DFT results

bare Mo(110), reaction imidazole → N2C3H3* + H* (by N-H scission), 1.12 nm² cell / rev-vdW-DF2//r2SCAN+rVV10 (remark: r2SCAN+rVV10 missed its lab check on barriers) / surface reaction barrier starting from the adsorbed state 0.89 eV / TS energy relative to separated reactants -1.40 eV
Si–N bond cleavage in the silicon nitride cluster model SiF<sub>3</sub>-NHSiH<sub>3</sub> by two HF molecules in aqueous solution, associative reaction path, 1 M etchant as a preformed complex, 3 added explicit waters / PBE0-D3(BJ)/SMD//B3LYP-D4 (remark: this method missed its lab check) / ΔG(separated reactants → product complex) at 25 °C -63.5 kJ mol⁻¹
amorphous HfO<sub>2</sub> surface bearing 6.7 OH groups per nm², reaction O-H* + Ru(EtCp)2 → O-Ru(EtCp)* + EtCpH (Ru(EtCp)2 = bis(ethylcyclopentadienyl)ruthenium), supercell area of 1.19 nm² / HSE06-D3(BJ)//r2SCAN+rVV10 (remark: not checked against measurements; one patch of a glass that a learned potential made) / E(adsorbed products) − E(separated reactants) 0.00 eV / overall energy change of reaction from isolated reactants to isolated products 1.24 eV / reaction energy between isolated reactants and isolated products, surface annealed 1.15 eV / energy of desorption of the volatile product 1.23 eV
clean W(110), reaction WCl5 → WCl4* + Cl* at a full inhibitor layer of acetic acid (bound by AcOH → C2H3O2* + ½ H2; 7.4 per nm²), less one molecule per cell,, supercell area of 1.48 nm² / r2SCAN+rVV10 (remark: the inhibitors move aside, over an unknown barrier) / net Bader charge of the reacting Cl atom at the TS -0.61 e